{"formula": "Au5Cu4", "sg": "I4/mmm", "xc": "r²SCAN", "density of electronic states g(E) within roughly 0.4 eV on either side of the Fermi level [states/eV per atom]": 0.262}
{"formula": "MnFe2Ni5", "sg": "C2/m", "xc": "r2SCAN+rVV10", "density of electronic states g(E) within roughly 0.4 eV on either side of the Fermi level [states/eV per atom]": 0.571, "spin polarization near the Fermi level [%]": -47.22, "largest local spin magnetic moment μ_spin [μB]": 3.660}